DFT results

With transition-state theory on r²SCAN+rVV10, we obtain for the reaction aniline → NHPh* + H* (by N-H scission, opening one of the surface's Si-O bonds) on a-SiO2 (4.1 Si-CH3/nm²) (surface cell area 1.45 nm², p = 10 Pa) (remark: this method missed its lab check on sticking probabilities; may include the release of crowding strain; one patch of a glass that a learned potential made; the product can fall back, so it assumes a further step that takes 1 s; the saddle covers only part of the step; the slab may have a lower form) a lg(r_net / s⁻¹) per site, competing pathways excluded, T = 150 °C of -9.1, a lg(r_net / s⁻¹) per site, competing pathways excluded, T = 250 °C of -10.0, a lg(r_net / s⁻¹) per site, competing pathways excluded, T = 350 °C of -10.6 and a lg(r_net / s⁻¹) per site, competing pathways excluded, T = 450 °C of -11.0.

Calculations on the reaction Mo(CO)5* + H2 → Mo(CO)5(H2) (which leaves the surface) on amorphous MoO3 with 4.1 OH per nm² (a model of molybdenum's native oxide), carrying the product of Mo(CO)6 → Mo(CO)5* + CO (1.46 nm² cell, gas at 10 Pa) with transition-state theory on rev-vdW-DF2//r²SCAN+rVV10 (remark: not checked against measurements; from a constrained structure, not a true saddle; one patch of a glass that a learned potential made; the precursor's own reaction is doubtful; with estimated vibrations) yield a lg(r_net / s⁻¹) per site, competing pathways excluded, T = 150 °C of -4.2, a lg(r_net / s⁻¹) per site, competing pathways excluded, T = 250 °C of -2.7, a lg(r_net / s⁻¹) per site, competing pathways excluded, T = 350 °C of -1.6 and a lg(r_net / s⁻¹) per site, competing pathways excluded, T = 450 °C of -0.8.

With transition-state theory on optB88-vdW//r²SCAN+rVV10, we obtain for the reaction O-H* + Hf(MeCp)2Me(OMe) → O-Hf(MeCp)2(OMe)* + CH4 (Hf(MeCp)2Me(OMe) = methoxo(methyl)bis(methylcyclopentadienyl)hafnium) on hydroxylated m-ZrO2(-111) with 4.5 × 10¹⁴ bridging OH/cm² (surface cell area 1.33 nm², p = 10 Pa) (remark: r2SCAN+rVV10 missed its lab check on sticking probabilities; includes a rearrangement of the surface; other bonds change too; with estimated vibrations) a lg(r_net / s⁻¹) per site, competing pathways excluded, T = 150 °C of 4.1, a lg(r_net / s⁻¹) per site, competing pathways excluded, T = 250 °C of 4.0, a lg(r_net / s⁻¹) per site, competing pathways excluded, T = 350 °C of 3.4 and a lg(r_net / s⁻¹) per site, competing pathways excluded, T = 450 °C of 2.5.

With transition-state theory on optB88-vdW//r²SCAN+rVV10, we obtain for the reaction MoCl5 → MoCl4* + Cl* at a full inhibitor layer of 1-hexyne (bound by BuCCH → C6H9* + ½ H2; 5.4 per nm²), less one molecule per cell, on bare W(110) (1.48 nm² cell, gas at 10 Pa) (remark: not checked against measurements; an unconfirmed saddle; other bonds change too; the adsorbed precursor is ionized, so this holds only at about one per cell; the inhibitors move aside, over an unknown barrier; the product can fall back, so it assumes a further step that takes 1 s; the top may be a constrained point on the way into the layer; with estimated vibrations) a lg(r_net / s⁻¹) per site, competing pathways excluded, T = 250 °C of -7.0, a lg(r_net / s⁻¹) per site, competing pathways excluded, T = 400 °C of -8.5 and a lg(r_net / s⁻¹) per site, competing pathways excluded, T = 550 °C of -9.5.